DFT results

At the DFT code (PBEsol) level, SiC: 4H-SiC with 3 H added and 1 Si removed, in charge state +1, structure 7035e7 shows an energy referenced to the starting point of -2.40 eV.

According to r2SCAN, NaSi2N3 [Cmc21] has a mass density of 3.18 g cm⁻³, a ΔE vs. competing phases of -132 meV/atom and a cohesive energy E_c of 5.35 eV atom⁻¹.

At the HSE06 level, calcium hafnium sulfide [Pnma] shows a computed direct band gap of 2.34 eV.

According to r²SCAN+rVV10, the (01-11) surface of AgAlSe2 [P3m1] has a γ_surf of 0.41 J m⁻².

According to VASP (PBEsol), GaSb, doped with 10^19.05 cm⁻³ Zn, grown at 450 °C with anion share 0.6 has a log10 of the hole concentration in cm⁻³ of 19.15, an acceptor ionization energy of 0.0105 eV, a log₁₀ of the charge carried by compensating defects in e per cm³ of 12.2 and a supersaturation (μ − μ_sat) of -0.620 eV.

According to r²SCAN+rVV10, sylvanite AgAuTe4 has a formation enthalpy of -0.08 eV atom⁻¹.

At the r2SCAN level, KLiY2O4 [R-3m] shows a mass density of 4.25 g cm⁻³ and a cohesive energy E_c of 5.79 eV atom⁻¹.

At the DFT code (r²SCAN) level, GaAs containing 10^15.5 Be atoms/cm³, grown at 600 °C and anion richness 0.5 (0 = anion-poor, 1 = anion-rich) (remark: in holes, at the solubility limit) shows a log₁₀ of the upper limit on doping in cm⁻³ of 20.37.

At the r²SCAN+rVV10 level, MgCu4Sn-type LaMgNi4 shows a formation enthalpy of -0.23 eV atom⁻¹.

According to r2SCAN, the Nb3P4S3 (110) surface [Im-3m] has a γ_surf of 0.67 J m⁻².

At the r²SCAN+rVV10 level, ZrAgAu [Cmcm] (remark: the magnetic order is undecided) shows a total magnetic moment per atom of 0.12 μB/atom.

At the DFT code (r²SCAN) level, CuGaO2 with 10^18.5 magnesium dopant atoms per cubic centimetre, synthesized at 1100 °C with the anion share set to 1 and the copper share to 1 shows a log10 concentration at the solubility limit (at./cm³) of 21.49.

At the r2SCAN level, NaLuO2 [I41/amd] shows a total magnetic moment per atom of 0.00 μB/atom.

At the PBEsol level, Er2NiBi2 [R3m] shows a formation enthalpy of -0.76 eV atom⁻¹.

According to r2SCAN, YIr4B4 [P42/n] has a total magnetic moment per atom of 0.00 μB/atom.

According to HSE06, YTeI [Pmmn] has a computed band-gap energy of 1.95 eV.

At the r²SCAN+rVV10 level, the (10-10) surface of V2CN [P63/mmc] shows an electron work function of 4.54 eV.

According to r2SCAN, La4NiN [Cmcm] has a formation enthalpy of -0.57 eV atom⁻¹.

According to r2SCAN, Gd2Cu3 [I4/mmm] has a largest atomic magnetic moment of 7.11 μ_B, a μ_0M_s of 0.00 T, a Fermi-level spin polarization magnitude of 0.0 % and a magnetic energy difference ΔE = E_other − E_FM (lowest-energy other order) of -7 meV per magnetic atom.

At the r2SCAN level, B2 IrAl [Pm-3m] shows an electrical resistivity due to phonon scattering at 300 K in the direction of highest conductivity, calculated with r²SCAN of 3.28 μΩ-cm, a resistivity anisotropy ρ_max/ρ_min (r2SCAN) of 1, an electrical resistivity due to phonon scattering at 77 K, calculated with Ziman's formula and the r2SCAN functional of 0.48 μΩ-cm, a r2SCAN relative temperature coefficient of the electron-phonon resistivity, d(ln ρ)/dT, at 300 K of 0.384 % per K, a τ_Drude (300 K, r2SCAN) of 78.6 fs and a r2SCAN plasma frequency of 4.36 eV.

At the HSE (33% exact exchange) level, CuGaSe2 grown in a hydrogen ambient (10^0 bar, 950 °C, anion share 1, Cu share 1) with Be at a doping level of 10^20.2 cm⁻³ and given a post-growth anneal at 600 °C shows an acceptor ionization energy of 0.0408 eV.

According to PBE, Sc2MgGa2 [P4/mbm] has a formation enthalpy of -0.51 eV atom⁻¹.

According to r²SCAN+rVV10, Ba2Ca(O2)3 [C2/c] has a computed band-gap energy of 2.66 eV.

According to PBE, H in Rh with 5 ppm Ir at 160 °C has a migration barrier height of 0.480 eV and a binding energy of the trapping center of -0.0126 eV.

At the r2SCAN level, ordered Ca13Te0.5S13.5 [I4/mmm] shows a total magnetic moment per atom of 0.00 μB/atom.

According to r2SCAN, Rh2Ir2Pt [C2/m] has a cell volume per atom of 14.2 Å3/atom.

According to HSE06+D3, Pb2LaO3I [P21/m] has a computed band-gap energy of 2.90 eV.

At the DFT code (PBE-D4) level, MOF-74(Mg) with 1 out of 6 Mg atoms replaced by Ni and Cl on the aromatic rings shows a host–guest binding energy for PH3 of 107 kJ/mol, a mass density of 1.21 g cm⁻³, a largest included sphere D_i of 9.43 Å and a limiting pore aperture of 8.0 Å.

At the r²SCAN, with faces that a learned potential relaxed and DFT didn't level, ordered Ba0.5Ca0.5F2 [R-3m] shows a formation energy of a 5 nm nanoparticle from MLIP-relaxed slabs (no DFT relaxation) of -4.099 eV atom⁻¹.

At the Quantum ESPRESSO (PBE, equivalent core) level, the Si–Si(O) dimer capped with F on the left and CH3 on the right at a strain of +1% shows an O 1s core-level shift of -1.36 eV, a ΔBE(Si 2p, left atom) of 0.91 eV and a Si 2p chemical shift for the right-hand atom of 0.60 eV.

At the VASP (PBEsol) level, a crystal of BAs with beryllium doping of 10^16.5 per cm³, thermally annealed at 900 °C following 900 °C growth at anion share 1 under hydrogen at 10^−2 bar (remark: an upper limit) shows a log₁₀ of the charge carried by compensating defects in e per cm³ of 12.

According to r2SCAN, the (210) surface of rutile MgF2 [P42/mnm] has a γ_surf of 0.93 J m⁻².